Simulation summary

Calculations on a 5-layer stack of WSe2 in AbA BcB AbA BcB CaC stacking (sites lettered from the bottom, anions in capitals) with LDA (remark: not checked against measurements) yield a ⟨φ⟩_2 − ⟨φ⟩_1 (layer averages of the electrostatic potential at the atoms, numbered from the lowest layer) of -49.6 mV, a ⟨φ⟩_3 − ⟨φ⟩_2 (layer averages of the electrostatic potential at the atoms, numbered from the lowest layer) of 60.7 mV, a ⟨φ⟩_4 − ⟨φ⟩_3 (layer averages of the electrostatic potential at the atoms, numbered from the lowest layer) of -63.6 mV and a ⟨φ⟩_5 − ⟨φ⟩_4 (layer averages of the electrostatic potential at the atoms, numbered from the lowest layer) of -78.0 mV.
Calculations on a 5-layer stack of WS2 in AbA CaC AcA CaC AcA stacking (sites lettered from the bottom, anions in capitals) with rev-vdW-DF2 (remark: not checked against measurements) yield a ⟨φ⟩_2 − ⟨φ⟩_1 (layer averages of the electrostatic potential at the atoms, numbered from the lowest layer) of 68.3 mV, a ⟨φ⟩_3 − ⟨φ⟩_2 (layer averages of the electrostatic potential at the atoms, numbered from the lowest layer) of -0.1 mV, a ⟨φ⟩_4 − ⟨φ⟩_3 (layer averages of the electrostatic potential at the atoms, numbered from the lowest layer) of -0.1 mV and a ⟨φ⟩_5 − ⟨φ⟩_4 (layer averages of the electrostatic potential at the atoms, numbered from the lowest layer) of -8.1 mV.
Calculations on a stack of α-In2Se3 (fourfold side down), α-In2Se3 (fourfold side up) and α-In2Se3 (fourfold side down) (bottom to top) in AbBcA BaCcB CaAbC stacking (sites lettered from the bottom, anions in capitals) with HSE06 on r2SCAN+rVV10 geometries (remark: not checked against measurements) yield a ⟨φ⟩_2 − ⟨φ⟩_1 (layer averages of the electrostatic potential at the atoms, numbered from the lowest layer) of 19.4 mV and a ⟨φ⟩_3 − ⟨φ⟩_2 (layer averages of the electrostatic potential at the atoms, numbered from the lowest layer) of -9.1 mV.
With rev-vdW-DF2 with spin-orbit coupling, we obtain for a 3-layer MoS2 slab with the stacking sequence AbA BcB CaC (sites lettered from the bottom, anions in capitals) (remark: not checked against measurements) a ⟨φ⟩_2 − ⟨φ⟩_1 (layer averages of the electrostatic potential at the atoms, numbered from the lowest layer) of -53.0 mV and a ⟨φ⟩_3 − ⟨φ⟩_2 (layer averages of the electrostatic potential at the atoms, numbered from the lowest layer) of -71.2 mV.
Calculations on a 3-layer stack of MoSi2N4 in AbBcBbA BcCaCcB CbBaBbC stacking (sites lettered from the bottom, anions in capitals) with HSE06 on r2SCAN+rVV10 geometries (remark: not checked against measurements) yield a ⟨φ⟩_2 − ⟨φ⟩_1 (layer averages of the electrostatic potential at the atoms, numbered from the lowest layer) of 129.1 mV and a ⟨φ⟩_3 − ⟨φ⟩_2 (layer averages of the electrostatic potential at the atoms, numbered from the lowest layer) of -2.1 mV.
With LDA, we obtain for a 5-layer stack of BN in Ab Bc Cb Ba Ab stacking (sites lettered from the bottom, anions in capitals) (remark: not checked against measurements) a ⟨φ⟩_2 − ⟨φ⟩_1 (layer averages of the electrostatic potential at the atoms, numbered from the lowest layer) of 160.9 mV, a ⟨φ⟩_3 − ⟨φ⟩_2 (layer averages of the electrostatic potential at the atoms, numbered from the lowest layer) of 7.0 mV, a ⟨φ⟩_4 − ⟨φ⟩_3 (layer averages of the electrostatic potential at the atoms, numbered from the lowest layer) of 143.1 mV and a ⟨φ⟩_5 − ⟨φ⟩_4 (layer averages of the electrostatic potential at the atoms, numbered from the lowest layer) of -12.8 mV.
With r2SCAN+rVV10, we obtain for a stack of 3 H-MoTe2 monolayers arranged as AbA BaB AbA (sites lettered from the bottom, anions in capitals) (remark: not checked against measurements) a ⟨φ⟩_2 − ⟨φ⟩_1 (layer averages of the electrostatic potential at the atoms, numbered from the lowest layer) of 6.5 mV, an upward e⁻ transfer (layer 1 → layer 2) of -0.12 ×10¹² cm⁻², a ⟨φ⟩_3 − ⟨φ⟩_2 (layer averages of the electrostatic potential at the atoms, numbered from the lowest layer) of -6.5 mV and an upward e⁻ transfer (layer 2 → layer 3) of 0.12 ×10¹² cm⁻².
With optB86b-vdW, we obtain for a 3-layer stack of GaS in AbbA BccB AbbA stacking (sites lettered from the bottom, anions in capitals) (remark: not checked against measurements) a ⟨φ⟩_2 − ⟨φ⟩_1 (layer averages of the electrostatic potential at the atoms, numbered from the lowest layer) of -9.0 mV and a ⟨φ⟩_3 − ⟨φ⟩_2 (layer averages of the electrostatic potential at the atoms, numbered from the lowest layer) of 9.0 mV.
With LDA, we obtain for 3-layer MoSe2 with AbA BcB AbA stacking (sites lettered from the bottom, anions in capitals) (remark: not checked against measurements) a ⟨φ⟩_2 − ⟨φ⟩_1 (layer averages of the electrostatic potential at the atoms, numbered from the lowest layer) of -49.5 mV and a ⟨φ⟩_3 − ⟨φ⟩_2 (layer averages of the electrostatic potential at the atoms, numbered from the lowest layer) of 49.5 mV.
Calculations on a 4-layer stack of InSe in AbbA BccB CaaC AccA stacking (sites lettered from the bottom, anions in capitals) with rev-vdW-DF2 (remark: not checked against measurements) yield a ⟨φ⟩_2 − ⟨φ⟩_1 (layer averages of the electrostatic potential at the atoms, numbered from the lowest layer) of 12.6 mV, a ⟨φ⟩_3 − ⟨φ⟩_2 (layer averages of the electrostatic potential at the atoms, numbered from the lowest layer) of -9.6 mV and a ⟨φ⟩_4 − ⟨φ⟩_3 (layer averages of the electrostatic potential at the atoms, numbered from the lowest layer) of -19.3 mV.